According to DD-PBE0 on HSE06 geometries, an Ir interstitial in low quartz (O₂Si) (charge 0, spin 1/2, about C1 symmetry, nucleus: Ir with 2 O at 1.97 to 2.11 Å and 1 Si at 2.25 Å, part of the defect and with the most spin) (remark: transition-metal guests' couplings missed their lab check; the orbital term is left out, and may be large; the isotropic part lacks core polarization) has an anisotropic ¹⁹³Ir hyperfine constant b (A∥ = a + 2b) of -12.4 MHz.